Calculated properties

Pb8S5SeTe2 (P2/m), neutral Pb vacancy defect (next to 3 S, 2 Se and 1 Te), relative to the pure elements, supercell of 32 atoms
functional: r²SCAN+rVV10
formation energy: 2.50 eV

In3AlP3As (Pmm2), neutral As vacancy defect, relative to the pure elements, supercell of 32 atoms
functional: GGA-PBEsol
formation energy: 2.24 eV

Pb4SnSTe4 (C2/m), neutral Sn interstitial, 30-atom cell, from the pure elements
functional: PET-OMat-S (machine-learned potential)
formation energy: 1.71 eV

Ag2HgGeTe4 (I-4), neutral Hg vacancy defect, relative to the pure elements, supercell of 32 atoms
functional: r²SCAN+D3(BJ)+SOC
formation energy: 1.06 eV

KMnCl3 (P-1), neutral Mn vacancy defect, relative to the pure elements, supercell of 30 atoms
functional: GGA-PBEsol
formation energy: 2.36 eV

RhZn2Ga (P4/mmm), neutral Rh-on-Zn antisite, 32-atom cell, from the pure elements
functional: r²SCAN+rVV10
formation energy: -1.19 eV

Pt7Ge (Fm-3m), neutral Pt vacancy defect (next to 12 Pt), Pt-rich limit, 32-atom supercell
functional: HSE
remark: doubtful: it includes the strain energy of another functional's geometry
formation energy: 0.94 eV

TiTaW2Co12 (Amm2), neutral Co vacancy defect (site 2 of 6), relative to the pure elements, supercell of 32 atoms
functional: GGA-PBEsol
remark: doubtful: the cells may be in different spin or electronic states, so their differences needn't come from the stated change
formation energy: 2.22 eV

Cs3H2F (P-3m1), neutral Cs vacancy (next to 6 H), 24-atom cell, from the pure elements
functional: r²SCAN
formation energy: 3.21 eV

HfMnO4 (P2/c), neutral O vacancy defect (next to 1 Hf and 2 Mn), relative to the pure elements, supercell of 24 atoms
functional: GGA-PBEsol
remark: not the ground state
formation energy: 3.84 eV

Ti4Ir3 (P-1), neutral Ti vacancy defect (site 5 of 5), Ti-rich limit, 28-atom supercell
functional: r²SCAN
formation energy: 2.59 eV

FeRh2Co (I-4m2), neutral Co vacancy defect, relative to the pure elements, supercell of 32 atoms
functional: r²SCAN
remark: doubtful
formation energy: 1.79 eV